Calculated properties

compound & system & method & remark & result \\
\hline
amorphous In-Zn oxide (In:Zn = 1:2) & In atom (bonded to 3 O and 2 H; to 5 O without the defect; 1.82 Å from the defect) at an O vacancy with two H 4.3 Å away (charge 0; as two H on metals; the missing O was bonded to 4 In; the metals nearest to the vacant site are In at 2.2 Å, In at 2.7 Å, In at 2.7 Å, In at 2.9 Å and Zn at 3.0 Å) & r2SCAN & not checked against measurements; a learned potential made the glass; includes a lasting rearrangement of the glass; with the core hole its sign may differ & In 1s binding energy shift without final-state effects, relative to the In average in the defect-free film 0.41 eV; In 1s BE shift (initial state only, same atom, defective minus pristine) 0.17 eV \\
inward diffusion of N at the Al-terminated θ-CuAl2(001) surface & the most weakly bound atom of an adsorbed layer of 9.6 N atoms/nm² (7 per cell), with the others left on the surface, from its most stable site up to 2.15 Å deep to that 2.15 to 5 Å deep & RPBE on rescaled rev-vdW-DF2 geometries & not checked against measurements; the layer reconstructs the surface, and other reconstructions may be lower; a whole plane shifted sideways, so it may depend on the slab's size; metastable, as a structure with another adatom moved lies lower; the saddle leads to a state with another adatom moved; not the effective barrier, as the route passes a lower minimum that would trap the atom & saddle-point energy relative to the initial site, ZPE not included 1.28 eV \\
amorphous Al2SiO5 & reaction Al-O + HBr → Al-Br + H-O of one molecule with one Al-O bond, at one 1.81 Å bond picked as typical, with the attacked Al bonded to 4 O, and the leaving O to 3 Al at angles of 110° and 115° to the bond, in the product & r2SCAN+rVV10 & a learned potential made the glass; other bonds change too; the attacked bond doesn't fully break; the search may have missed a lower form & Al–O distance for the scissile bond (attacked to departing atom) 1.82 angstrom; Al–Br distance (attacked atom to the molecule's Br) 2.93 angstrom; distance between the Br of the molecule and the transferred H 2.72 angstrom; interatomic distance between the departing O and the migrating H 1.00 angstrom \\
bare Ir(100) following oxygen adsorption, 27.2 × 10¹⁴ cm⁻² O added & removal of one surface atom as IrO2(g), 1.18 nm^2 surface supercell & RPBE//r2SCAN+rVV10 & not checked against measurements; a rebuilt layer, which a real surface needn't reach; an upper bound & removal energy at the easiest site found, with any ligands taken from the surface 2.96 eV \\